When the point defect V_Ca× in rhombohedral ScCaS2 (space group #166) (28-atom cell, from the pure elements) is calculated with DFT (LDA) (remark: doubtful: it includes the strain energy of another functional's geometry), the E_form is 2.5 eV. When the point defect Rh_Au in B11 AuTi (space group #129) (1 in 16) is calculated with PET-OMAD-S (machine-learned potential), the substitution energy is -0.1 eV. When the point defect Mn_Cu in tetragonal Al6CuIr (space group #123) (1 in 4) is calculated with DFT-r2SCAN, the density of electronic states g(E) within roughly 0.4 eV on either side of the Fermi level is 0.367 states/eV per atom, the spin polarization P close to the Fermi level is 3.40 % and the maximum local spin moment is 3.118 μB. When Mn substituting for V in Mg2VO4 (space group Fd-3m) (1 in 4) is calculated with AM05, the density of electronic states g(E) within roughly 0.4 eV on either side of the Fermi level is 0.368 states/eV per atom, the spin polarization P close to the Fermi level is 84.12 %, the total spin moment per cell is 5.998 μB and the maximum local spin moment is 3.845 μB.